SrMg2S3 in P-3m1 was studied in r2SCAN shifted to the HSE06 gap, where its refractive index in the long-wavelength limit equals 2.21, its ion-clamped dielectric constant equals 4.90, its index of refraction at 589 nm equals 2.30, its Δn (long-wavelength limit) equals 0.016, its double refraction for 589 nm light equals 0.022 and its Abbe no. equals 20.
The 121Sb Mössbauer spectrum of AgSb(SO4)2 in R-3 was studied in r²SCAN, where its Sb IS vs. InSb equals -12.95 mm/s, its Sb Mössbauer quadrupole coupling constant e²qQ equals 0.45 mm/s, its V_zz at the Sb nucleus equals -1.02 ×10²¹ V/m² and its (V_xx − V_yy)/V_zz at the Sb site equals 0.00.
Within r2SCAN+rVV10, Pb3P2S8 in P213 is found to have a bulk/shear modulus ratio of 1.94, a longitudinal sound velocity v_L of 2.99 km s⁻¹, a shear-wave speed c_s of 1.65 km s⁻¹, an average acoustic velocity of 1.84 km s⁻¹, a Debye temperature T_D of 187 K and a minimum lattice thermal conductivity of 0.41 W/m·K.
Within r²SCAN, Tl3CdK2 in Cm is found to have a reflectivity for light of wavelength 450 nm of 59 %, a reflectivity for light of wavelength 550 nm of 53 %, a reflectivity for light of wavelength 633 nm of 47 % and a reflectivity for light of wavelength 650 nm of 47 %.
The 121Sb Mössbauer spectrum of ZnCdCs2Sb2 in Ibam was studied in r2SCAN+rVV10, where its Sb IS vs. InSb equals 0.47 mm/s, its Sb Mössbauer quadrupole coupling constant e²qQ equals 2.92 mm/s, its V_zz at the Sb nucleus equals -6.67 ×10²¹ V/m² and its (V_xx − V_yy)/V_zz at the Sb site equals 0.27.
Within r²SCAN, CuNi8 in I4/mmm is found to have a μ_Cu of 0.04 μB.
Within r²SCAN, Ga2Ag3Ca in Cmmm is found to have a modulus of rigidity of 33.1 GPa, a modulus of elasticity of 86.8 GPa, a Poisson's ratio ν of 0.31, a volumetric mass density of 7.15 g/cm3, a bulk modulus of 75.1 GPa and an elastic anisotropy index Aᵁ of 0.21.
Cu7La8O19 in C2/c was studied in r2SCAN+U, where its total magnetic moment per atom equals 0.00 Bohr magnetons per atom.
Pd4Pt15Ag in P4/mmm was studied in r²SCAN, where its Pd 4d PDOS at E_F (states/eV/Pd atom) equals 1.80, its Pt 5d PDOS at E_F (states/eV/Pt atom) equals 1.55 and its Ag 4d PDOS at E_F (states/eV/Ag atom) equals 0.17.
Within r2SCAN+U, V6Li2O15 in C2/m is found to have a plasma frequency ω_p of 1.07 eV, a root mean square (RMS) electron velocity on the Fermi surface of 2.02 ×10⁵ m/s, a ρλ of 92.1 ×10⁻¹⁶ Ω m², a plasma frequency along the direction where it is lowest of 0.16 eV, a maximum plasma frequency of 1.83 eV and a product of resistivity and electron mean free path along the most favourable axis of 32.3 ×10⁻¹⁶ Ω m².
Al4ZnNi5 in P4/mmm was studied in r²SCAN, where its nearest-neighbour bond length d(Ni–Al) equals 2.45 Å and its nearest-neighbour bond length d(Ni–Zn) equals 2.49 Å.
NiTl3K3Br8 in R-3m was studied in r2SCAN+U+rVV10, where its nearest-neighbour bond length d(Ni–Br) equals 2.62 Å, its nearest-neighbour bond length d(K–Br) equals 3.20 Å and its nearest-neighbour bond length d(Tl–Br) equals 3.27 Å.